Computed values

Calculations on Na7TlCl8 (R-3m) with the study of doping limits (r2SCAN+rVV10, against HSE06's band edges) yield an EC − EF at the n-type doping limit of 0.65 eV and a p-type pinning energy relative to the VBM of 0.85 eV. Calculations on Li3In3SiTe4Se4 (No. 7) with the study of doping limits (r2SCAN+rVV10, against HSE06's band edges) yield an EC − EF at the n-type doping limit of 1.00 eV, a p-type pinning energy relative to the VBM of 0.82 eV and a lower of the n-type and p-type doping limits of 0.82 eV. Calculations on Rb2CdSnTe4 (No. 121) with the study of doping limits (r2SCAN+rVV10, against HSE06's band edges) yield an EC − EF at the n-type doping limit of -0.32 eV. With the study of doping limits (r2SCAN+rVV10, against HSE06's band edges), we obtain for Zn26SnTe27 (No. 8) an EC − EF at the n-type doping limit of 1.53 eV. With the study of doping limits (r2SCAN+rVV10, against HSE06's band edges), we obtain for SrGaSbO (No. 186) an EC − EF at the n-type doping limit of 0.13 eV and a p-type pinning energy relative to the VBM of -0.89 eV. Calculations on Rb2Ga2Se3 (No. 12) with the study of doping limits (r2SCAN+rVV10, against HSE06's band edges) yield an EC − EF at the n-type doping limit of 0.52 eV and a p-type pinning energy relative to the VBM of -0.21 eV. With the study of doping limits (r2SCAN+rVV10, against HSE06's band edges), we obtain for GST-124 (No. 160) an EC − EF at the n-type doping limit of 0.62 eV, a p-type pinning energy relative to the VBM of -0.13 eV and a lower of the n-type and p-type doping limits of -0.13 eV. Calculations on K3In2AlTe6 (I4/mcm) with the study of doping limits (r2SCAN+rVV10, against HSE06's band edges) yield an EC − EF at the n-type doping limit of -0.11 eV. With the study of doping limits (r2SCAN+rVV10, against HSE06's band edges), we obtain for Cs2TlYI6 (No. 14) an EC − EF at the n-type doping limit of 1.31 eV. Calculations on CdIn4P4Se (No. 160) with the study of doping limits (r2SCAN+rVV10, against HSE06's band edges) yield an EC − EF at the n-type doping limit of -0.11 eV and a p-type pinning energy relative to the VBM of 0.47 eV. With the study of doping limits (r2SCAN, against HSE06's band edges), we obtain for CuAu-ordered CuInS2 (P-4m2) an EC − EF at the n-type doping limit of -0.30 eV and a p-type pinning energy relative to the VBM of -0.15 eV. Calculations on Te4O9 (No. 148) with the study of doping limits (r2SCAN+rVV10, against HSE06's band edges) yield an EC − EF at the n-type doping limit of 0.48 eV and a p-type pinning energy relative to the VBM of 1.02 eV. Calculations on ordered Ba1.5Sr1.5LuIrO6 (No. 155) with the study of doping limits (r2SCAN, against HSE06's band edges) yield an EC − EF at the n-type doping limit of 2.30 eV. With the study of doping limits (r2SCAN, against HSE06's band edges), we obtain for ErVO4 (I41/a) an EC − EF at the n-type doping limit of -0.31 eV, a p-type pinning energy relative to the VBM of 1.23 eV and a lower of the n-type and p-type doping limits of -0.31 eV. With the study of doping limits (r2SCAN, against HSE06's band edges), we obtain for SrSi7P10 (No. 1) an EC − EF at the n-type doping limit of -0.51 eV and a p-type pinning energy relative to the VBM of 0.40 eV. With the study of doping limits (r2SCAN, against HSE06's band edges), we obtain for Ti4SnO10 (P-1) an EC − EF at the n-type doping limit of 0.17 eV and a p-type pinning energy relative to the VBM of 1.53 eV. With the study of doping limits (r2SCAN, against HSE06's band edges), we obtain for Nd2ReO5 (No. 87) an EC − EF at the n-type doping limit of -0.67 eV and a p-type pinning energy relative to the VBM of 0.37 eV. Calculations on W3Te2S4 (C2/c) with the study of doping limits (r2SCAN+rVV10, against HSE06's band edges) yield an EC − EF at the n-type doping limit of -0.93 eV. Calculations on CaPrAlO4 (No. 107) with the study of doping limits (r2SCAN, against HSE06's band edges) yield an EC − EF at the n-type doping limit of -0.01 eV and a p-type pinning energy relative to the VBM of 1.35 eV. With the study of doping limits (r2SCAN+rVV10, against HSE06's band edges), we obtain for diarsenic triselenide (No. 14) an EC − EF at the n-type doping limit of 0.23 eV and a p-type pinning energy relative to the VBM of -0.08 eV. With the study of doping limits (r2SCAN, against HSE06's band edges), we obtain for InGaO3 (No. 33) an EC − EF at the n-type doping limit of -1.35 eV and a p-type pinning energy relative to the VBM of 1.43 eV. With the study of doping limits (r2SCAN, against HSE06's band edges), we obtain for La3YO6 (R-3) an EC − EF at the n-type doping limit of 0.13 eV and a p-type pinning energy relative to the VBM of 0.76 eV. With the study of doping limits (r2SCAN+rVV10, against HSE06's band edges), we obtain for ordered InSb0.25As0.25P0.5 (No. 7) an EC − EF at the n-type doping limit of -0.80 eV and a p-type pinning energy relative to the VBM of -0.59 eV. With the study of doping limits (r2SCAN, against HSE06's band edges), we obtain for Zr3Sn7O20 (No. 10) an EC − EF at the n-type doping limit of -1.23 eV.